Simulation summary

PdS2O7 (P21/c), at 300 K / DFT-r2SCAN / lattice thermal conductivity along the a axis within a single 100 nm grain 2.3 W/(m K) / single-grain lattice thermal conductivity κ_l (b axis, 100 nm grain) 1.5 W/(m K) / lattice thermal conductivity along the c axis within a single 100 nm grain 1.6 W/(m K)
Cr2(CN2)3 (R-3c), at 600 K / DFT-r2SCAN / lattice thermal conductivity along the a axis within a single 100 nm grain 8.1 W/(m K) / single-grain lattice thermal conductivity κ_l (b axis, 100 nm grain) 8.1 W/(m K) / lattice thermal conductivity along the c axis within a single 100 nm grain 8.5 W/(m K)
orthorhombic C4H4CdN10 (Pbcn), at 300 K / r2SCAN+rVV10 / single-grain lattice thermal conductivity κ_l (b axis, 100 nm grain) 1.6 W/(m K)
orthorhombic NaLa(CO3)2 (Pmc21), at 300 K / DFT-r2SCAN / lattice thermal conductivity along the a axis within a single 100 nm grain 1.8 W/(m K) / single-grain lattice thermal conductivity κ_l (b axis, 100 nm grain) 1.3 W/(m K) / lattice thermal conductivity along the c axis within a single 100 nm grain 1.9 W/(m K)
trigonal cadmium hexacyanoruthenate(II) (P-31m), at 300 K / DFT-r2SCAN / lattice thermal conductivity along the a axis within a single 100 nm grain 1.8 W/(m K) / single-grain lattice thermal conductivity κ_l (b axis, 100 nm grain) 1.8 W/(m K) / lattice thermal conductivity along the c axis within a single 100 nm grain 2.2 W/(m K)
orthorhombic Na2Li2B2O5 (Cmcm), at 300 K / DFT-r2SCAN / lattice thermal conductivity along the a axis within a single 100 nm grain 4.7 W/(m K)
rhombohedral Be2(BO3)F (R-3c), at 600 K / DFT-r2SCAN / lattice thermal conductivity along the a axis within a single 100 nm grain 7.2 W/(m K) / single-grain lattice thermal conductivity κ_l (b axis, 100 nm grain) 7.2 W/(m K) / lattice thermal conductivity along the c axis within a single 100 nm grain 5.5 W/(m K)
monoclinic dilithium carbonate, at 300 K / DFT-r2SCAN / lattice thermal conductivity along the a axis within a single 100 nm grain 8.8 W/(m K) / single-grain lattice thermal conductivity κ_l (b axis, 100 nm grain) 7.8 W/(m K) / lattice thermal conductivity along the c axis within a single 100 nm grain 5.5 W/(m K)